Computed values

We ran RPBE//r2SCAN+rVV10 on the reaction O-Al(NMe2)2* + NH3 → O-Al(NH2)(NMe2)* + HNMe2 (co-reactant's ligand exchange; following O-H* + Al(NMe2)3 → O-Al(NMe2)2* + HNMe2; the grafted Al is bonded to one O and one OH of the surface) on (101)-oriented alpha-cristobalite SiO<sub>2</sub> with a silanol number of 4.9 OH/nm2 (all single silanols) (cell area 1.63 nm²) (remark: not checked against measurements; includes a rearrangement of the surface) and found that its adsorption energy before reaction (negative if bound) is -0.65 eV.

We ran rev-vdW-DF2//r2SCAN+rVV10 on the reaction PH3(g) + Cl* → PH2* + HCl(g) (exchange with a surface group; the two bonds swap partners) at a surface Ge atom on chlorine-covered germanium (110) surface (1.36 nm² supercell) (remark: not checked against measurements; includes the strain of a crowded layer) and found that its adsorption energy before reaction (negative if bound) is -0.27 eV, its reaction energy (from the separated reactants to the separated products) is -0.06 eV, its reaction energy (from the separated reactants to the adsorbed products, before desorption) is -0.24 eV and its desorption energy of the gaseous product is 0.18 eV.

We ran r2SCAN+rVV10 on the etch step (*N)2(*NH)SiH + HF(g) → (*N)2(*NH)SiF + H2(g) (HF replacing H) on β-Si3N4(0001) with 6.0 NH2 and 6.0 NH per nm² (1.50 nm² cell) (remark: not checked against measurements) and found that its adsorption energy before reaction (negative if bound) is -0.83 eV.

We ran r2SCAN+rVV10 on the reaction SiH(NMe2)3 → SiH(NMe2)2* + NMe2* (dissociative adsorption) on bare α-Al2O3(0001) (1.37 nm² cell) (remark: not checked against measurements) and found that its adsorption energy before reaction (negative if bound) is -2.53 eV and its reaction energy (from the separated reactants to the product, at the best site found) is -3.02 eV.

When the etch step (*Si)3Si• + C2F6(g) → (*Si)3SiF + CF3(CF2)(g) (the dangling bond taking F from C2F6) on H-covered Si(111) with one adatom bound to each topmost Si (cell area 1.15 nm²) is calculated with HSE06-D3(BJ)//r2SCAN+rVV10 (remark: not checked against measurements), the adsorption energy before reaction (negative if bound) is -0.16 eV, the reaction energy (from the separated reactants to the separated products) is -0.36 eV, the reaction energy (from the separated reactants to the adsorbed products, before desorption) is -0.56 eV and the desorption energy of the gaseous product is 0.20 eV.